Calculated properties

* ordered Bi2Te2.5S0.5 (Cm, No. 8), free holes: HSE06 with spin–orbit coupling thermopower S with 1e+18 carriers/cm³ at 600 K -5 μV K⁻¹, thermopower S with 1e+21 carriers/cm³ at 600 K 66 μV K⁻¹